Calculated properties

formula; symmetry; functional; product of resistivity and electron mean free path along the least favourable axis [×10⁻¹⁶ Ω m²]
TiFeAl5; P4/mmm, No. 123; DFT (r2SCAN); 22.3
YPt4Ga; Cmcm, No. 63; DFT (r2SCAN); 42.7
Mg5PtAu4; P4/mmm; DFT (r2SCAN); 11.4
BaPdBiSb; Cmcm; r2SCAN+rVV10; 59.8
Sc3Ir2Sn3; P-62m, No. 189; DFT (r2SCAN); 25.2
CrFe; P4/nmm; DFT (r2SCAN); 314
Ba3RhPt6B2; R-3m; DFT (r2SCAN); 33.2
Ti4MoNi3; Pmmm; DFT (r2SCAN); 17.1